{"compound": "rhombohedral KInCl2", "space_group": "R-3m, #166", "method": "DFT-r2SCAN", "mean electron effective mass [electron masses]": 0.61}
{"compound": "cubic Ca2YAuO6", "space_group": "Fm-3m, #225", "method": "DFT-r2SCAN", "remark": "doubtful", "mean electron effective mass [electron masses]": 0.48}
{"compound": "Cs2SnBrCl3I2", "space_group": "Fmm2", "method": "DFT-r2SCAN", "mean electron effective mass [electron masses]": 0.43}
{"compound": "GeSi11", "space_group": "P-4m2", "method": "TPSS", "remark": "doubtful", "mean electron effective mass [electron masses]": 0.26}